1. dissociation step Mo(HI)NI2(ad) → MoNI2(ad) + HI(ad) on β-Mo2N(001) with mixed Mo/N termination: rev-vdW-DF2 (remark: this method missed its lab check; a lower path, on which other bonds change too, may exist; only an estimate, as no saddle converged) transition-state energy relative to the adsorbed reactant 0.73 eV
2. tetragonal PbTiO3 (space group P4mm), In on Ti's site, in the growth that favours it most, with chemical potentials relative to the elements of -2.98 eV for In and -8.05 eV for Ti: r2SCAN with HSE06 band edges (remark: not checked against measurements) E_form at the VBM (q = -1) 1.58 eV, formation energy (EF = Eg/2) 0.05 eV
3. Ru(0001), with a quarter layer of O in hcp hollows (2×2), Si atom (bonded to 3 H and N; Si-N 1.74 Å; one of 2 alike) of intact adsorbed trisilylamine, coverage 0.99 per nm²: RPBE ΔSCF on r2SCAN+rVV10 geometries (remark: its lab check passed, but had no case like this; at best metastable, as a reacted form is lower) Si 2p3/2 BE (vs. EF, one-point calibration to experiment) 101.08 eV
4. an O vacancy with added Cl near the interface of amorphous SiO2 on amorphous InGaZnO4 (model 2), 5.7 Å into the amorphous SiO2 from interface 1: HSE (remark: one site in one model; not checked against measurements) E_reaction (passivation, Cl2 reservoir) at EF = E_midgap of amorphous InGaZnO4, negative for exothermic -1.24 eV, reaction energy for passivating the defect with HCl and liberating 1/2 H2, Fermi level at the middle of the amorphous InGaZnO4 band gap (exothermic negative) -0.26 eV
5. single Fe atom on freestanding 1H-MoTe2 monolayer with one Te vacancy in the top Te layer, at the site where it settles coming from above, 62 atoms per repeat unit of the sheet: r2SCAN+rVV10 absolute HOMO level on the vacuum scale, atom side -4.64 eV, lowest unoccupied eigenvalue aligned to the electrostatic vacuum potential on the atom's side -4.18 eV
6. MoCl5* dissociation to MoCl4* + Cl* on C2H5/Mo(110) with 3.6 C2H5 species/nm², 1.12 nm² surface supercell: optB88-vdW//rev-vdW-DF2 (remark: the same calculation in rev-vdW-DF2 missed its lab check on clean surfaces' barriers; the layer rearranges into a higher form than its reference, and a lower one may exist; it may split as it lands; only an estimate, as no saddle converged; further bonds break past the saddle) transition-state energy relative to the adsorbed reactant 0.23 eV
7. GeH2(SiH3)-OH(aq), before the bond indicated by the dash is attacked: ωB97M-V/SMD//B3LYP-D4 Wiberg index of the scissile Ge–O bond to the leaving group 0.74, intrinsic atomic orbital (IAO) charge on the Ge center 0.67 e, intrinsic atomic orbital (IAO) charge of the departing oxygen -0.90 e, HOMO energy -10.157 eV, LUMO energy (may be a diffuse state) 1.017 eV
8. amorphous InGaZnO4 (cooled at 270 K/ps), O atom (bonded to 1 In, 2 Ga and 1 Zn; to 1 In, 1 Ga and 1 Zn without the defect; 2.75 Å from the defect) at an O vacancy holding two H (charge +2; as one H on metal and a hydroxyl; the missing O was bonded to 1 In, 1 Ga and 2 Zn; nearest metals Ga at 1.8 Å, Zn at 2.1 Å, In at 2.3 Å, Zn at 2.5 Å and Zn at 3.3 Å): r²SCAN (remark: not checked against measurements; a learned potential made the glass; without the cell's charged background, about 0.2 eV higher per unit of positive charge; with the core hole its sign may differ) initial-state ΔBE(O 1s) vs. the O mean in the defect-free film 0.05 eV, ΔEB(O 1s, initial state) with respect to the same site in the defect-free cell -0.17 eV